First-principles data

DFT (PBEsol) predicts that a (11-20) slab of SrCuBi intermetallic (R3m) (film thickness 6.9 Å) has a surface energy of 0.8 J/m2.

DFT (PBEsol) predicts that Se on the Mg site (SeMg) in cubic Mg3N2 (substituted fraction x = 1/24) has a computed widest gap near the Fermi level of 0.845 eV and a computed gap between filled and empty levels of 0.845 eV. As measured, undoped Mg3N2 (anti-bixbyite, Ia-3) has a band gap of 2.8 eV.

HISS gives N1 Sb2 Sr4(100) surface (I4/mmm) (film thickness 10.0 Å) a computed band gap of 0.0 eV.

HSE06 hybrid DFT predicts that Si on the C site (Si_{C}) (site 4 of 4) in Ta7VC8 (tantalum vanadium carbide) (P-1) (substituted fraction x = 1/16) has a substitution energy of 2.6 eV.